Calculated properties

Crystal  Space group  Case  Functional  E$_{vac}$ − E$_{F}$ [eV]
Bi4 Sb2 Se1 Te8  -  Ge dopant on a Sb site (GeSb) in a sheet, on 1 of 4 sublattice sites  MVS  5.40
hexagonal Ga1 Ni1 Pt1 Sc1(10-10)  P6$_{3}$mc, no. 186  d$_{slab}$ = 10.8 Å  DFT (PBEsol)  3.90